Calculated properties

r2SCAN meta-GGA predicts that an O vacancy whose neighbors include 2 N in place of 2 O, near the interface of a-HfO2 on a-In2O3 (0.0 Å deep in a-HfO2, measured from interface 1) (remark: one site in one model; a lower state of another sort isn't counted; a lower structure may be missing; involves a charge at which two N have bonded as N2 or its anion; the defect moves or rebonds away from this site; an unsure charge correction; its depth differs with its charge; not checked against measurements) has a ΔE of passivation exchanging atoms with molecular N2 and O2 (negative means exothermic), EF = midgap of amorphous In2O3 of 5.25 eV.